Relaxed structures from a DFT study of the Ga vacancy at the Ga core of the 30° Shockley partial in GaSb (F-43m)

They can include metastable forms and reference structures, such as a clean host or a free molecule. Learned potentials proposed many of the starting structures, and made any amorphous part.

The defect in the dipole's cell (Ga287Sb288, charge -3), relaxed in r2SCAN:
575
Lattice="23.1983 -21.2788 1.0439 21.9976 21.2788 -0.9209 0 0 17.3492" pbc="T T T"
Sb 13.517 10.189 -0.387
Ga 31.094 11.049 -0.314
Sb 18.611 6.64 -0.193
Sb 26.155 6.616 -0.158
Ga 21.127 7.51 -0.158
Ga 28.669 7.472 -0.216
Sb 28.608 10.134 -0.225
Sb 21.094 10.166 -0.174
Ga 23.606 11.04 -0.169
Ga 16.045 11.063 -0.248
Sb 16.07 13.727 -0.221
Ga 26.103 14.582 -0.164
Sb 23.721 3.087 -0.071
Ga 18.678 3.985 -0.121
Ga 26.225 3.959 -0.097
Sb 23.6 13.699 -0.133
Ga 18.595 14.603 -0.144
Sb 26.124 17.241 -0.086
Sb 18.656 17.261 -0.059
Ga 21.18 18.156 -0.028
Ga 23.837 0.434 0.058
Ga 16.463 0.452 0.061
Sb 14.02 -0.481 0.151
Ga 14.036 -3.146 0.305
Ga 29.074 -3.052 0.268
Sb 31.691 -7.489 0.435
Sb 34.223 -3.856 0.434
Ga 11.611 -6.836 0.5
Ga 34.208 -6.536 0.535
Sb 11.629 -4.219 0.508
Sb 9.081 -7.593 0.64
Ga 6.612 -3.132 0.771
Ga 36.769 -3 0.923
Sb 6.652 -0.451 0.933
Ga 4.215 0.482 1.044
Sb 44.592 -0.455 1.178
Ga 42.112 0.448 1.237
Sb 4.564 3.125 1.301
Sb 36.896 -0.359 1.388
Ga 7.118 3.994 1.373
Sb 34.614 3.243 1.55
Sb 7.176 6.656 1.477
Ga 37.141 4.002 1.601
Sb 37.309 6.658 1.616
Ga 9.713 7.511 1.692
Ga 32.427 7.511 1.68
Sb 12.361 3.049 1.833
Sb 32.344 10.163 1.821
Ga 12.255 11.112 1.754
Ga 30 3.915 1.906
Sb 14.813 6.641 1.865
Sb 29.929 6.599 1.937
Sb 17.315 10.181 1.935
Ga 27.36 11.023 1.947
Sb 10.369 -0.674 2.005
Ga 14.868 3.981 1.952
Sb 22.385 6.624 2.02
Ga 17.334 7.521 1.959
Ga 24.896 7.493 2.007
Sb 24.855 10.15 1.996
Ga 19.834 11.054 1.991
Sb 19.844 13.713 2.027
Sb 27.339 13.679 1.984
Ga 22.358 14.595 2.047
Sb 32.544 -0.401 2.129
Sb 19.948 3.094 2.072
Sb 27.486 3.095 2.077
Ga 22.455 3.969 2.084
Sb 22.405 17.253 2.133
Ga 24.912 18.15 2.111
Sb 25.14 -0.45 2.217
Ga 20.099 0.444 2.245
Ga 27.635 0.446 2.169
Ga 22.744 -17.269 2.342
Sb 17.611 -0.448 2.291
Ga 12.736 0.441 2.263
Sb 20.241 -18.165 2.367
Sb 22.819 -14.612 2.423
Ga 25.328 -13.725 2.438
Ga 22.82 -6.642 2.44
Sb 22.769 -3.987 2.372
Ga 17.752 -3.104 2.396
Ga 25.272 -3.1 2.375
Ga 17.793 -13.735 2.483
Sb 17.835 -11.077 2.514
Sb 25.361 -11.066 2.471
Ga 20.328 -10.187 2.47
Ga 27.875 -10.179 2.519
Sb 20.321 -7.53 2.455
Sb 27.875 -7.52 2.493
Ga 15.308 -6.669 2.533
Sb 15.272 -4.011 2.483
Sb 30.361 -3.96 2.475
Ga 32.867 -3.005 2.532
Ga 12.84 -10.241 2.647
Ga 30.39 -6.617 2.576
Ga 10.339 -3.266 2.615
Sb 32.939 -11.088 2.685
Sb 12.833 -7.593 2.693
Sb 35.475 -7.488 2.74
Ga 34.802 0.853 2.657
Ga 7.834 -6.721 2.825
Sb 7.844 -4.074 2.886
Ga 38.009 -6.637 2.98
Ga 8.114 0.455 2.993
Sb 38.06 -3.978 3.062
Ga 40.609 -3.116 3.164
Sb 3.052 -0.458 3.217
Ga 0.578 0.456 3.28
Sb 40.872 -0.463 3.39
Ga 38.398 0.406 3.478
Sb 8.431 3.072 3.527
Sb 38.491 3.094 3.684
Ga 36.086 7.521 3.813
Ga 10.997 3.891 3.924
Ga 33.694 4.11 3.874
Sb 10.993 6.582 3.894
Sb 33.57 6.737 3.937
Ga 13.515 7.509 4.007
Sb 13.517 10.188 3.951
Ga 31.108 11.036 4.005
Sb 31.222 3.11 4.141
Sb 18.604 6.633 4.146
Ga 28.668 7.492 4.088
Sb 28.61 10.151 4.107
Ga 16.043 11.069 4.091
Sb 16.061 13.735 4.121
Sb 16.153 3.094 4.165
Ga 18.671 3.976 4.221
Ga 26.222 3.963 4.232
Sb 26.159 6.62 4.175
Ga 21.121 7.507 4.18
Sb 21.094 10.165 4.161
Ga 23.607 11.042 4.167
Sb 23.611 13.703 4.202
Ga 18.587 14.602 4.199
Ga 26.118 14.588 4.17
Sb 26.161 17.251 4.247
Ga 31.296 0.438 4.306
Sb 23.722 3.09 4.266
Sb 18.64 17.259 4.291
Ga 21.16 18.154 4.315
Sb 21.396 -0.449 4.4
Sb 28.821 -0.442 4.396
Ga 16.294 0.448 4.43
Ga 23.885 0.438 4.376
Sb 23.992 -18.158 4.501
Ga 26.512 -17.259 4.522
Ga 21.507 -3.102 4.53
Sb 13.793 -0.476 4.545
Ga 18.978 -17.282 4.552
Sb 19.06 -14.622 4.629
Sb 26.588 -14.602 4.61
Ga 21.557 -13.732 4.601
Sb 21.587 -11.072 4.634
Ga 24.092 -10.184 4.636
Sb 24.084 -7.527 4.618
Ga 19.067 -6.65 4.625
Ga 26.594 -6.643 4.646
Sb 19.016 -3.995 4.562
Sb 26.546 -3.989 4.568
Ga 14.009 -3.127 4.646
Ga 29.055 -3.083 4.606
Ga 29.111 -13.718 4.679
Sb 29.152 -11.054 4.702
Ga 16.586 -10.198 4.693
Sb 16.576 -7.543 4.687
Sb 14.108 -11.113 4.783
Ga 31.678 -10.165 4.826
Sb 31.697 -7.49 4.77
Ga 11.549 -6.661 4.844
Sb 34.245 -3.866 4.768
Ga 34.219 -6.546 4.871
Sb 11.523 -3.986 4.861
Sb 9.075 -7.588 4.977
Ga 6.673 -3.145 5.103
Ga 36.817 -3.068 5.242
Sb 6.919 -0.476 5.21
Ga 34.893 0.706 5.159
Ga 4.419 0.454 5.334
Sb 44.509 -0.456 5.546
Ga 42.027 0.449 5.62
Sb 4.593 3.113 5.627
Sb 37.182 -0.456 5.676
Ga 7.134 3.986 5.691
Sb 7.188 6.651 5.802
Ga 37.331 4.04 5.896
Sb 37.346 6.683 5.972
Ga 9.72 7.509 6.022
Sb 34.858 3.204 6.055
Ga 12.256 11.111 6.092
Sb 12.32 3.03 6.189
Sb 14.8 6.624 6.208
Ga 32.377 7.544 6.153
Sb 32.34 10.189 6.177
Ga 14.847 3.957 6.297
Ga 29.967 3.968 6.299
Sb 29.892 6.627 6.274
Ga 17.325 7.51 6.298
Ga 24.897 7.493 6.341
Sb 24.852 10.149 6.333
Sb 17.312 10.172 6.27
Ga 19.833 11.047 6.327
Ga 27.356 11.019 6.287
Sb 27.333 13.674 6.329
Sb 32.747 -0.364 6.424
Sb 19.952 3.094 6.409
Sb 27.47 3.091 6.416
Ga 22.457 3.968 6.423
Sb 22.387 6.624 6.355
Sb 19.849 13.706 6.36
Ga 22.362 14.592 6.378
Ga 24.922 18.155 6.434
Ga 20.127 0.444 6.543
Sb 22.415 17.251 6.458
Sb 17.645 -0.454 6.561
Sb 25.101 -0.453 6.583
Ga 27.584 0.438 6.555
Sb 20.232 -18.164 6.704
Ga 22.74 -17.269 6.682
Sb 22.766 -3.988 6.715
Ga 17.754 -3.109 6.72
Ga 25.269 -3.104 6.716
Sb 22.815 -14.611 6.762
Ga 17.834 -13.72 6.817
Ga 25.324 -13.717 6.778
Sb 25.362 -11.058 6.808
Ga 20.338 -10.183 6.81
Sb 20.32 -7.527 6.799
Sb 27.884 -7.511 6.83
Ga 22.82 -6.643 6.782
Sb 15.274 -4.016 6.802
Sb 30.378 -3.947 6.809
Ga 12.568 0.423 6.764
Sb 17.843 -11.066 6.855
Ga 27.879 -10.172 6.859
Ga 15.315 -6.674 6.859
Ga 30.404 -6.609 6.909
Ga 32.894 -2.992 6.854
Sb 32.942 -11.09 7.022
Ga 12.848 -10.245 6.952
Sb 12.836 -7.598 6.956
Sb 35.472 -7.491 7.083
Ga 10.308 -3.261 7.14
Ga 7.827 -6.733 7.169
Ga 38.005 -6.639 7.333
Sb 7.82 -4.09 7.261
Sb 38.047 -3.978 7.434
Ga 40.592 -3.11 7.515
Sb 3.109 -0.451 7.477
Ga 7.94 0.482 7.499
Ga 0.631 0.457 7.556
Sb 10.291 -0.667 7.752
Sb 40.775 -0.45 7.788
Ga 38.284 0.479 7.926
Sb 8.393 3.096 7.884
Sb 38.508 3.138 8.064
Sb 10.983 6.588 8.236
Ga 36.106 7.54 8.174
Ga 10.976 3.902 8.273
Ga 33.657 3.995 8.293
Sb 33.619 6.655 8.303
Ga 13.509 7.51 8.345
Sb 13.517 10.187 8.289
Sb 28.601 10.142 8.449
Ga 31.089 11.045 8.36
Ga 16.046 11.06 8.428
Sb 16.17 3.091 8.5
Sb 31.183 3.121 8.499
Sb 18.611 6.639 8.482
Sb 26.145 6.618 8.518
Ga 21.127 7.509 8.518
Ga 28.65 7.485 8.457
Sb 21.094 10.166 8.501
Ga 23.605 11.041 8.507
Sb 16.072 13.723 8.457
Sb 23.6 13.7 8.542
Ga 18.598 14.599 8.531
Ga 26.102 14.582 8.51
Ga 31.414 0.479 8.572
Sb 23.719 3.087 8.607
Ga 18.676 3.984 8.556
Ga 26.222 3.963 8.585
Sb 26.124 17.241 8.589
Sb 18.661 17.256 8.618
Ga 21.184 18.153 8.647
Sb 28.913 -0.436 8.702
Ga 23.838 0.433 8.735
Ga 16.462 0.451 8.736
Sb 24.007 -18.16 8.828
Ga 26.526 -17.262 8.846
Sb 14.019 -0.482 8.825
Sb 21.344 -0.448 8.752
Ga 19.01 -17.278 8.903
Sb 26.594 -14.604 8.938
Ga 21.564 -13.73 8.942
Sb 19.002 -3.99 8.902
Sb 26.556 -3.98 8.905
Ga 21.496 -3.102 8.87
Ga 29.069 -3.083 8.942
Sb 19.066 -14.617 8.977
Ga 29.119 -13.729 9.009
Sb 21.594 -11.07 8.974
Sb 29.154 -11.062 9.038
Ga 16.583 -10.199 9.036
Ga 24.098 -10.181 8.975
Sb 16.561 -7.541 9.03
Sb 24.092 -7.523 8.956
Ga 19.054 -6.647 8.966
Ga 26.603 -6.636 8.983
Ga 14.036 -3.147 8.98
Sb 14.089 -11.082 9.128
Sb 31.691 -7.492 9.11
Sb 34.227 -3.865 9.112
Ga 31.678 -10.169 9.162
Ga 11.611 -6.838 9.175
Ga 34.211 -6.547 9.212
Sb 11.628 -4.22 9.183
Sb 9.081 -7.595 9.314
Ga 6.612 -3.131 9.446
Ga 36.778 -3.023 9.599
Sb 6.651 -0.45 9.608
Ga 4.214 0.483 9.719
Sb 44.604 -0.459 9.852
Ga 42.126 0.444 9.914
Sb 4.563 3.125 9.977
Ga 7.118 3.993 10.048
Sb 36.935 -0.383 10.061
Sb 7.176 6.656 10.153
Ga 37.313 4.034 10.281
Sb 37.342 6.678 10.334
Ga 9.713 7.51 10.367
Ga 12.256 11.111 10.43
Sb 12.36 3.049 10.508
Sb 34.829 3.22 10.504
Sb 14.813 6.64 10.54
Ga 32.387 7.534 10.5
Sb 32.343 10.181 10.506
Ga 14.867 3.98 10.627
Sb 29.901 6.624 10.624
Ga 17.334 7.52 10.635
Sb 17.315 10.179 10.611
Ga 27.357 11.024 10.63
Sb 10.368 -0.674 10.68
Sb 19.949 3.094 10.748
Ga 29.982 3.965 10.719
Sb 22.385 6.623 10.696
Ga 24.895 7.494 10.691
Sb 24.853 10.151 10.672
Ga 19.835 11.054 10.667
Sb 19.845 13.712 10.704
Sb 27.339 13.68 10.66
Ga 22.358 14.594 10.723
Sb 32.521 -0.42 10.828
Sb 27.482 3.092 10.761
Ga 22.457 3.968 10.766
Sb 22.405 17.252 10.81
Ga 24.912 18.15 10.786
Sb 25.141 -0.448 10.897
Ga 12.736 0.44 10.938
Ga 20.1 0.444 10.922
Ga 27.64 0.439 10.867
Sb 20.263 -18.169 11.046
Ga 22.761 -17.269 11.015
Sb 22.771 -3.985 11.047
Sb 17.611 -0.449 10.966
Sb 22.823 -14.612 11.101
Ga 25.332 -13.724 11.113
Sb 25.362 -11.065 11.147
Ga 20.338 -10.183 11.147
Sb 20.323 -7.527 11.131
Ga 22.824 -6.64 11.116
Ga 17.752 -3.104 11.072
Ga 25.275 -3.099 11.054
Ga 17.83 -13.723 11.165
Sb 17.843 -11.069 11.195
Ga 27.877 -10.18 11.194
Sb 27.875 -7.521 11.169
Ga 15.309 -6.67 11.211
Sb 15.271 -4.012 11.157
Sb 30.355 -3.966 11.156
Ga 32.867 -3.03 11.211
Ga 12.849 -10.241 11.339
Ga 30.391 -6.623 11.252
Ga 10.338 -3.265 11.289
Sb 32.939 -11.088 11.362
Sb 12.832 -7.592 11.368
Sb 35.475 -7.49 11.419
Ga 34.824 0.709 11.35
Ga 7.834 -6.722 11.502
Sb 7.844 -4.075 11.56
Ga 38.011 -6.641 11.657
Sb 38.062 -3.982 11.745
Ga 8.113 0.455 11.668
Ga 40.613 -3.122 11.839
Sb 3.053 -0.458 11.893
Ga 0.579 0.456 11.958
Sb 40.89 -0.471 12.065
Ga 38.421 0.401 12.16
Sb 8.431 3.073 12.203
Sb 38.53 3.084 12.4
Ga 36.096 7.523 12.539
Ga 10.997 3.89 12.599
Sb 10.993 6.582 12.569
Sb 13.517 10.188 12.628
Sb 33.582 6.741 12.692
Ga 13.515 7.509 12.682
Ga 31.11 11.034 12.709
Sb 16.153 3.094 12.839
Ga 33.717 4.116 12.754
Sb 18.604 6.633 12.82
Ga 28.669 7.494 12.818
Sb 21.094 10.165 12.837
Sb 28.61 10.152 12.788
Ga 23.607 11.043 12.845
Ga 16.042 11.069 12.767
Sb 16.06 13.734 12.799
Ga 26.117 14.588 12.847
Sb 23.732 3.091 12.944
Sb 31.239 3.118 12.882
Ga 18.67 3.975 12.896
Ga 26.239 3.96 12.941
Sb 26.162 6.618 12.855
Ga 21.121 7.507 12.856
Sb 23.611 13.703 12.878
Ga 18.587 14.602 12.876
Sb 26.161 17.251 12.923
Ga 31.311 0.444 13.026
Sb 18.639 17.259 12.971
Ga 21.158 18.154 12.992
Sb 21.398 -0.448 13.076
Sb 28.833 -0.437 13.09
Ga 16.294 0.448 13.104
Ga 23.887 0.44 13.059
Sb 23.993 -18.158 13.181
Ga 19.005 -17.282 13.231
Ga 26.513 -17.259 13.198
Sb 19.017 -3.994 13.237
Sb 26.549 -3.986 13.246
Ga 21.508 -3.101 13.207
Sb 13.793 -0.475 13.219
Sb 19.066 -14.622 13.319
Sb 26.588 -14.601 13.287
Ga 21.561 -13.731 13.279
Sb 21.589 -11.071 13.313
Ga 24.093 -10.182 13.312
Sb 24.085 -7.525 13.294
Ga 19.068 -6.649 13.302
Ga 26.595 -6.64 13.323
Ga 14.009 -3.127 13.321
Ga 29.057 -3.079 13.291
Ga 29.111 -13.718 13.354
Sb 29.152 -11.053 13.378
Ga 16.589 -10.197 13.377
Sb 16.578 -7.542 13.365
Sb 31.696 -7.488 13.448
Sb 14.112 -11.111 13.473
Ga 31.678 -10.163 13.502
Ga 11.549 -6.659 13.523
Ga 34.217 -6.54 13.546
Sb 11.523 -3.985 13.535
Sb 34.241 -3.859 13.452
Sb 9.076 -7.588 13.653
Ga 6.673 -3.144 13.777
Ga 34.936 0.852 13.849
Ga 36.812 -3.048 13.915
Sb 6.919 -0.475 13.885
Ga 4.418 0.454 14.011
Sb 44.507 -0.456 14.224
Sb 37.169 -0.437 14.346
Ga 42.025 0.451 14.304
Sb 4.592 3.114 14.304
Ga 7.133 3.986 14.367
Sb 7.187 6.651 14.478
Ga 37.213 3.995 14.556
Sb 37.329 6.653 14.688
Ga 9.72 7.51 14.697
Ga 12.255 11.115 14.766
Sb 12.322 3.03 14.864
Sb 14.8 6.624 14.883
Sb 17.311 10.172 14.945
Sb 32.347 10.174 14.865
Sb 34.758 3.227 14.985
Ga 14.848 3.957 14.972
Sb 22.389 6.624 15.03
Sb 29.927 6.611 14.962
Ga 17.325 7.511 14.972
Ga 24.899 7.491 15.023
Ga 32.433 7.524 14.974
Sb 24.854 10.148 15.008
Ga 19.833 11.047 15.002
Ga 27.358 11.018 14.971
Sb 19.848 13.706 15.036
Sb 27.333 13.673 15.004
Sb 32.795 -0.32 15.125
Sb 19.953 3.095 15.082
Sb 27.516 3.099 15.107
Ga 30.048 3.938 15.13
Ga 22.458 3.969 15.098
Ga 22.362 14.593 15.054
Sb 22.413 17.253 15.135
Ga 24.921 18.156 15.109
Sb 17.646 -0.452 15.236
Ga 20.127 0.445 15.217
Sb 25.109 -0.451 15.26
Ga 27.592 0.449 15.251
Sb 20.23 -18.162 15.394
Ga 22.737 -17.268 15.361
Sb 22.814 -14.61 15.442
Sb 22.767 -3.988 15.39
Ga 17.755 -3.107 15.395
Ga 25.269 -3.1 15.395
Ga 12.569 0.423 15.439
Ga 17.804 -13.732 15.5
Ga 25.322 -13.716 15.454
Sb 17.839 -11.075 15.536
Sb 25.362 -11.057 15.485
Ga 20.331 -10.185 15.488
Ga 27.878 -10.169 15.535
Sb 20.319 -7.529 15.475
Sb 27.886 -7.508 15.506
Ga 15.316 -6.67 15.536
Ga 22.819 -6.642 15.458
Sb 15.276 -4.013 15.476
Sb 30.383 -3.935 15.49
Ga 32.89 -2.952 15.53
Ga 12.844 -10.238 15.642
Sb 12.838 -7.593 15.63
Ga 30.404 -6.598 15.586
Sb 32.941 -11.089 15.697
Sb 35.47 -7.486 15.758
Ga 7.827 -6.732 15.845
Ga 10.309 -3.261 15.815
Sb 7.82 -4.089 15.934
Ga 38.001 -6.63 16.007
Sb 38.039 -3.969 16.109
Ga 40.583 -3.102 16.19
Sb 3.107 -0.45 16.153
Ga 0.628 0.457 16.234
Ga 7.941 0.482 16.174
Sb 10.292 -0.667 16.427
Sb 40.754 -0.442 16.463
Ga 38.264 0.508 16.607
Sb 8.393 3.096 16.559
Sb 38.456 3.164 16.742
Ga 35.962 7.514 16.845
Ga 10.977 3.902 16.948
Sb 10.983 6.589 16.91
Sb 33.619 6.319 16.983
Ga 13.509 7.511 17.02
Ga 31.434 0.633 17.246
Sb 16.172 3.091 17.174
Sb 31.544 3.277 17.216
Sb 21.344 -0.448 17.426
Sb 28.959 -0.403 17.377
Sb 24.002 -18.159 17.508
Ga 26.522 -17.261 17.522
Ga 21.495 -3.1 17.544
Ga 18.965 -17.28 17.58
Sb 26.592 -14.604 17.614
Ga 21.551 -13.731 17.618
Sb 21.59 -11.071 17.65
Sb 24.093 -7.522 17.63
Ga 19.051 -6.646 17.641
Sb 19.002 -3.988 17.577
Sb 26.564 -3.972 17.579
Sb 19.054 -14.62 17.653
Ga 29.118 -13.728 17.684
Sb 29.153 -11.061 17.712
Ga 16.567 -10.201 17.71
Ga 24.094 -10.18 17.65
Sb 16.561 -7.543 17.704
Ga 26.603 -6.629 17.657
Sb 14.084 -11.101 17.801
Ga 31.677 -10.165 17.836
